First-principles data

According to r²SCAN, MnCoZn2 in P4mm has a density of states within about 0.4 eV of the Fermi level of 0.505 states/eV per atom, a spin polarisation near the Fermi level of -22.84 % and a largest spin moment on one atom of 3.823 μB. At the MVS level, Ta2WCN2 in P1 shows a density of states within about 0.4 eV of the Fermi level of 0.124 states/eV per atom. According to PBEsol, La8Ge5Te in I-4 has a density of states within about 0.4 eV of the Fermi level of 0.703 states/eV per atom. According to PBEsol, Sc substituting for Ta (next to 8 Ta) in Ta7Mo5 in Cmmm (1 in 14) has a density of states within about 0.4 eV of the Fermi level of 0.860 states/eV per atom. According to PBEsol, Ni substituting for Ru in TaRuPd2 in P4/mmm (1 in 8) has a density of states within about 0.4 eV of the Fermi level of 0.579 states/eV per atom. At the LDA level, a neutral W-on-Nb antisite defect (site 4 of 6) in Nb14WRh in Cmmm (simulation box of 32 atoms) shows a density of states within about 0.4 eV of the Fermi level of 1.046 states/eV per atom. According to r²SCAN+D3(BJ), Cd replacing Zn in TiPd2Zn in I4/mmm (with 11.1% cadmium) (remark: doubtful: the average over energy may be far from the value at the Fermi level itself, and can even change the other way) has a density of states within about 0.4 eV of the Fermi level of 0.707 states/eV per atom. According to r²SCAN, Ir replacing Pt (site 3 of 3) in V4Pt5Pd in P4/mmm (with 10% iridium) has a density of states within about 0.4 eV of the Fermi level of 0.758 states/eV per atom.